Computed values

Within r²SCAN, Ca$_{2}$MgPt$_{3}$Ge$_{4}$ (No. 115) is found to have a reflectance (450 nm) of 35 %, a reflectance (550 nm) of 53 %, a reflectance (633 nm) of 61 % and a reflectance (650 nm) of 63 %.
SrTiPd2 (P4/mmm) was studied in r²SCAN, where its reflectance (450 nm) equals 38 %, its reflectance (550 nm) equals 51 %, its reflectance (633 nm) equals 64 % and its reflectance (650 nm) equals 65 %.
Within r²SCAN, NbV$_{5}$C$_{3}$ (No. 12) is found to have a reflectance (450 nm) of 51 %, a reflectance (550 nm) of 54 %, a reflectance (633 nm) of 53 % and a reflectance (650 nm) of 53 %.
Zr$_{3}$PN (No. 63) was studied in r²SCAN, where its reflectance (450 nm) equals 49 %, its reflectance (550 nm) equals 54 %, its reflectance (633 nm) equals 55 % and its reflectance (650 nm) equals 56 %.